DFT results

the Hf-Mo-Al compound HfMoAl (Imma, no. 74) was studied in r2SCAN meta-GGA, where its heat of formation equals -0.35 eV per atom.
the thorium chromium carbide Th2Cr2C3 (C2/m, no. 12) was studied in r2SCAN meta-GGA, where its heat of formation equals -0.24 eV per atom.